Simulation summary

compound, case, method, remark, thermochemical threshold energy at 0 K [eV]
the gas-phase dissociative electron attachment e⁻ + InMe2(NCO) → InMe(NCO)⁻ + CH3, -, PBE0-D3(BJ)//ωB97X-D3(BJ), not checked against measurements, 0.45
gas-phase dissociative ionization e⁻ + InHMeCl → InHCl + CH3⁺ + 2 e⁻, -, PBE0-D3(BJ)//ωB97X-D3(BJ), not checked against measurements, 12.59
electron-induced dipolar dissociation of gaseous CF3SH into CF3⁺ and SH⁻, parent molecule: trifluoromethanethiol, ωB97M-V//ωB97X-D3(BJ), not checked against measurements, 10.00
gas-phase dissociative ionization e⁻ + GaMe2(OH2) → GaMe2 + H2O⁺ + 2 e⁻, -, B2GP-PLYP-D3(BJ)//ωB97X-D3(BJ), not checked against measurements, 12.76
reaction HCS(g) + e⁻ → CS⁺(g) + H⁻(g) + e⁻, -, ωB97M-V//ωB97X-D3(BJ), not checked against measurements, 12.85
gas-phase dissociative ionization e⁻ + ZnCl(hfac) → Zn(hfac) + Cl⁺ + 2 e⁻, hfac: hexafluoroacetylacetonato, ωB97M-V//ωB97X-D3(BJ), not checked against measurements, 17.45
gas-phase dissociative ionization e⁻ + MoCl(PMe3) → MoCl + PMe3⁺ + 2 e⁻, -, CCSD(T)//ωB97X-D3(BJ), not checked against measurements, 9.57
gas-phase dissociative electron attachment e⁻ + LaMe2(OH) → LaMe(OH) + CH3⁻, -, B2GP-PLYP-D3(BJ)//ωB97X-D3(BJ), not checked against measurements, 2.58